[r²SCAN] GeHfMg₂O₆ (#146): theoretical density = 6.316 g/cm3, mean nearest-neighbor separation = 1.946 Å, lattice parameter a = 5.127 Å, cell length c = 13.71 Å, mean Hf-site bond distance (CN = 6) = 2.089 Å